Computed values

HSE06 on r2SCAN geometries run on amorphous 3:1:1 indium-gallium-zinc oxide, In atom (bonded to 6 O; 3.40 Å from the defect) at interstitial H (charge +1; as a hydroxyl; nearest metals Zn at 2.4 Å, In at 2.6 Å, In at 2.7 Å, In at 2.8 Å and In at 3.4 Å) (remark: such values missed their lab check, which had only other elements; a learned potential made the glass) finished: ¹¹⁵In quadrupolar coupling constant C_Q = 258 MHz